First-principles data

compound & space group & system & theory & remark & defect formation energy [eV] \\
\hline
trigonal Cu₂Al₃ & P3̄m1, trigonal & Oᵢ[0], 30-atom cell, Al-rich growth conditions & MACE-MPA-0 (machine-learned potential) & - & -2.77 \\
hexagonal ZrMoN₂ & P6̄m2, hexagonal & Zr_Mo[0], 36-site supercell, all Δμ = 0 relative to the elemental phases & PBEsol & - & -2.71 \\
trigonal Cd₂SSe & P3m1, trigonal & V_Cd[0] (next to 3 S and 1 Se), 32-site supercell, all Δμ = 0 relative to the elemental phases & LDA & doubtful: it includes the strain energy of another functional's geometry & 3.92 \\
rhombohedral InAlAsSb & R3m, rhombohedral & Al_Sb[0], 28-site supercell, all Δμ = 0 relative to the elemental phases & PBE+D3(BJ) & doubtful: it includes the strain energy of another functional's geometry & 2.55 \\